Calculations on F at the Σ9 (114)[1-10] symmetric tilt grain boundary in fcc Ir (one solute atom per 1.25 nm²) with RPBE (remark: the same calculation in r2SCAN missed its lab check) yield a segregation energy at the most stable site, relative to a substitutional site in bulk Ir (negative = favorable segregation) of -1.54 eV.